DFT results

Q: What does DFT (r2SCAN) give for CSi5Sn2 (space group I-4)?
A: The bulk modulus is 95 GPa.

Q: What does DFT (r2SCAN) give for the (100) surface of AcHO2 (space group P2_1) (film thickness 12.7 Å)?
A: The surface energy is 0.56 J m-2.

Q: What does DFT-LDA give for the (001) surface of N3Y2Zr2 (space group C2/m) (film thickness 5.5 Å) (remark: doubtful: it includes the strain energy of another functional's geometry)?
A: The surface energy is 2.04 J m-2.

Q: What does r²SCAN+SOC give for the (010) surface of ordered Zr0.5Ti1.5N (space group Amm2) (film thickness 10.4 Å)?
A: The surface energy is 2.26 J m-2.

Task: estimate the DFT (PBEsol) result for the (100) surface of CoNiTa (space group I4mm) (film thickness 4.7 Å).
Answer: surface energy 3.12 J m-2

Q: What does r²SCAN+SOC give for the (101) surface of CuIr (space group P4/nmm) (film thickness 10.1 Å)?
A: The density of electronic states g(E) within roughly 0.2 eV on either side of the Fermi level is 0.894 states/eV per atom.

Task: estimate the DFT (PBEsol) result for the (110) surface of AgCsSe3U (space group Cmcm) (film thickness 4.0 Å).
Answer: ionisation energy 3.59 eV

Q: What does SG4 give for the (100) surface of Al5Cu2Ni3 (space group Cmmm) (film thickness 8.1 Å)?
A: The calculated bandgap is 0.00 eV.

Task: estimate the hybrid DFT (HSE06) result for the (11-20) surface of AgAu2CuIn (space group R3m) (film thickness 7.4 Å) (remark: doubtful: it includes the strain energy of another functional's geometry).
Answer: surface energy 0.65 J m-2

Task: estimate the optB86b-vdW result for Be2Se3Zn (space group Cc) (remark: doubtful: it includes the strain energy of another functional's geometry).
Answer: formation energy from the elements -0.77 eV/atom

Q: What does DFT-LDA give for V_W⁰ (site 1 of 2) in N5Ti2W3 (space group P-6m2) (40-atom supercell, referenced to the pure elements) (remark: doubtful: it includes the strain energy of another functional's geometry)?
A: The defect formation energy is 3.42 eV.

Q: What does mBEEF give for CaIn3MgSr3 (space group R3m)?
A: The density of electronic states g(E) within roughly 0.4 eV on either side of the Fermi level is 0.570 states/eV per atom.

Q: What does rev-vdW-DF2 give for BaCu3O5Sr (space group Amm2)?
A: The density of electronic states g(E) within roughly 0.4 eV on either side of the Fermi level is 0.289 states/eV per atom.

Task: estimate the HISS result for the (11-20) surface of GaAlBi2 (space group R3m) (4.5 Å film).
Answer: electron affinity 3.58 eV

Task: estimate the r²SCAN+SOC result for In3La3RhSn2 (space group P-62m).
Answer: calculated bandgap 0.00 eV

Q: What does rVV10 give for Ga2SeTe4 (space group C2/m) (remark: doubtful: the cell and its end members may not have kept one structure)?
A: The mixing enthalpy with respect to C2/m Ga2Se5 and C2/m Ga2Te5 is 46.13 meV atom⁻¹.

Q: What does hybrid DFT (HSE06) give for the (010) surface of HfMgO6Y2 (space group P2_1/c) (film thickness 11.3 Å)?
A: The surface energy is 1.41 J m-2.

Q: What does DFT (PBEsol) give for the (100) surface of HfPd2Si2 (space group I4/mmm) (7.8 Å film)?
A: The density of electronic states g(E) within roughly 0.2 eV on either side of the Fermi level is 0.693 states/eV per atom.

Q: What does WC give for Ga_Mg⁰ in Au4Ga2Mg2Sr3 (space group P-3m1) (33-atom supercell, referenced to the pure elements) (remark: doubtful: it includes the strain energy of another functional's geometry)?
A: The defect formation energy is 0.18 eV.

Q: What does LAK give for the (100) surface of AlIn2NP2 (space group Imm2) (film thickness 9.4 Å) (remark: doubtful: it includes the strain energy of another functional's geometry)?
A: The surface energy is 0.51 J m-2.

Task: estimate the mBEEF result for Pb2Se3Sr (space group Immm) (remark: doubtful).
Answer: average electron effective mass 0.22 m0

Task: estimate the BEEF-vdW result for Cu_Ni in BaGa2Ni (space group Cmcm) (1 out of 8).
Answer: density of electronic states g(E) within roughly 0.4 eV on either side of the Fermi level 0.566 states/eV per atom

Q: What does hybrid DFT (HSE06) give for Cd8S6SeTe (space group Pm)?
A: The calculated bandgap is 1.06 eV.

Q: What does DFT-LDA give for Hg2Te3Zn (space group P3m1)?
A: The calculated bandgap is 0.00 eV.